First-principles data

compound  symmetry  case  method  result
Ti4Nb4Si5Ge3  Pm  Pb substituting for Si (site 3 of 5), 1 in 10  r²SCAN  DOS near EF (about ±0.4 eV) 0.514 states/eV per atom
hexagonal Sc₂TiZn₆  P6/mmm  -  PET-OMat-S (machine-learned potential)  lowest ω_opt(Γ) (< 0 if imaginary) 89.63 1/cm